r2SCAN with a full core hole gives an O atom (neighbours Ga at 1.87 Å (which has 4 O), In at 2.14 Å (6 O), In at 2.25 Å (6 O), In at 2.33 Å (6 O)) in amorphous InGaZnO₄ cooled from the melt at 270 K/ps (no defects, quench #3, broadening = 1 eV, energy calibrated to expt. ZnO peak) (remark: such values missed their lab check; a learned potential made the glass) an O K-edge absorption onset at a cross section of 0.25 Mb of 532.47 eV, a center of mass of the O K-edge XAS spectrum between 528 and 548 eV of 538.22 eV, a 1st peak energy in O K-XANES (of 3 peaks) of 533.9 eV, an E_peak (O K-edge XAS, 2nd of 3 peaks) of 537.5 eV and a hν at O K-edge XAS peak 3 of 3 of 545.2 eV.